DFT results

Compound, Symmetry, Case, Theory, Electron affinity [eV]
beta-PbO, Pbcm, "sheet, 2 layers", DFT-LDA, 2.74
tetragonal Ge₂CO₂, "I4̄m2, no. 119", "isolated sheet, 3 ML", r²SCAN+D3(BJ), 5.69
RbLaCl4, R-3m, "(11-20) surface, 5.1 Å film", PBE+D3(BJ), 2.46
orthorhombic ordered In₀.₄Al₀.₆P (100) surface, "Imm2, no. 44", film 8.0 angstroms in thickness, GGA-PBEsol, 4.16